Within DFT (LDA), rutile-structured TiO2 with La-for-Ti and Cl-for-O substitutions (1 and 1, respectively, per 8-f.u. supercell) (most stable configuration found, fully relaxed cell, orthorhombic Imm2, parent rutile axes with a ≤ b) (remark: the same calculation in PBEsol on the r2SCAN+rVV10 structure missed its lab check) is found to have an optical dielectric constant along the a axis of 5.90, an ion-clamped dielectric constant along b of 5.90 and an ε_∞ along c of 6.64.

MoCl5 adsorbed on a full inhibitor layer of ethanol (bound by EtOH + OH* → C2H5O* + H2O; 5.4 per nm²), less one molecule per cell, on amorphous Al2O3 film surface with an areal OH density of 7.2/nm² (1.11 nm² supercell) was studied in transition-state theory on optB88-vdW//r2SCAN+rVV10 (remark: not checked against measurements; one patch of a glass that a learned potential made; the slab has a lower form; with estimated vibrations), where its Arrhenius desorption activation energy of the intact molecule at 400 °C equals 1.00 eV, its log10 of the first-order rate constant for molecular desorption in s⁻¹ at 250 °C equals 9.8 and its log10 of the first-order rate constant for molecular desorption in s⁻¹ at 400 °C equals 12.0.

Within DFT (r2SCAN), slip by 1/3[1-100] on (0001) in aluminum nitride (space group P63mc) (glide set, n = 10×10²⁰ cm⁻³) (remark: not checked against measurements) is found to have an unstable stacking energy, atoms relaxed only perpendicular to the fault plane of 2272 mJ/m², a fraction of the full slip at which the generalized stacking fault energy peaks, relaxed only along the normal of 0.5, an ideal shear strength (atoms relaxed only normal to the slip plane) of 40.67 GPa and a generalized stacking fault energy (GSFE) at the end of the slip path, relaxed only normal to the fault plane of -19.6 mJ/m².

Within ωB97X-D3(BJ), gaseous (CF3CO)2O⁻ (doublet, anion of: trifluoroacetic anhydride) is found to have a shortest bond distance r(C–F) of 1.349 Å, a r_max(C–F) of 1.373 Å, a minimum bond length d_min(C–C) of 1.513 Å, a greatest internuclear distance between two C atoms bonded to each other of 1.562 Å, a shortest bond distance r(C–O) of 1.207 Å and a r_max(C–O) of 1.564 Å.